DFT results

Task: estimate the r²SCAN result for CaLaPdAg in #38.
Answer: electron-phonon mass enhancement parameter λ 0.372 and electronic mean free path ℓ at room temperature 5.725 nm